{"compound": "MoN3Ti2", "space_group": "Immm", "method": "PET-OMat-S (machine-learned potential)", "isotropic shear modulus μ (Hill approximation) [GPa]": 110.6, "polycrystalline Young's modulus (Hill) [GPa]": 293.0, "Poisson's ratio νH in the Hill approximation": 0.324, "vL (polycrystal) [km/s]": 8.011, "aggregate shear-wave velocity VS [km/s]": 4.086, "Debye characteristic temperature from elastic data [K]": 637.8}